DFT results

Q: What does DFT-PBEsol give for NaAg2BN2 (I4/mmm)?
A: The E_f is 0.13 eV per atom.

Task: estimate the DFT-PBE result for WP (P-6m2, no. 187).
Answer: E_f -0.43 eV per atom

Q: What does DFT-PBEsol give for La3Al (Pm-3m, no. 221)?
A: The E_f is -0.20 eV per atom.

Task: estimate the PBE+U result for SrFeVF10 (Pc, no. 7).
Answer: E_f -3.01 eV per atom

Task: estimate the MACE-MPA-0 (machine-learned potential) result for Na3LiZn2S4 (Imm2, no. 44).
Answer: E_f -0.95 eV per atom

Q: What does WC give for LuInGaAlO6 (Cm, no. 8) (remark: doubtful: it includes the strain energy of another functional's geometry)?
A: The E_f is -2.48 eV per atom.

Task: estimate the DFT (r2SCAN) result for RuIrAgCu (P3m1, no. 156) (remark: doubtful: it includes the strain energy of another functional's geometry).
Answer: E_f 0.19 eV per atom

Task: estimate the PET-MAD-S 1.6 (machine-learned potential) result for Al5GaAs6 (P31m, no. 157).
Answer: E_f -0.58 eV per atom

Q: What does PW91 give for Ca2SnTiO6 (Amm2) (remark: doubtful: it includes the strain energy of another functional's geometry)?
A: The E_f is -2.63 eV per atom.

Q: What does MACE-MPA-0 (machine-learned potential) give for TaRe (Cmmm, no. 65)?
A: The E_f is -0.20 eV per atom.

Q: What does DFT-PBEsol give for ZrSnGe2O8 (Cmmm, no. 65)?
A: The E_f is -2.13 eV per atom.

Task: estimate the SevenNet-0 (machine-learned potential) result for HfNiTi2Si4 (P4/mmm, no. 123) (remark: doubtful: it relaxed to a cell whose proportions differ from the given one's by over 8%).
Answer: E_f -0.50 eV per atom

Q: What does DFT-PBEsol give for K2Ag2SeTe (P4mm, no. 99)?
A: The E_f is -0.61 eV per atom.

Task: estimate the DFT-PBEsol result for Co3Pt3Ni2 (R3m, no. 160) (remark: doubtful: it includes the strain energy of another functional's geometry).
Answer: E_f 0.06 eV per atom

Q: What does rSCAN give for BiRuO3 (R3c) (remark: doubtful: it includes the strain energy of another functional's geometry)?
A: The E_f is -1.10 eV per atom.

Task: estimate the DFT (LDA) result for CuAlF2Cl2 (P4mm, no. 99).
Answer: E_f -1.96 eV per atom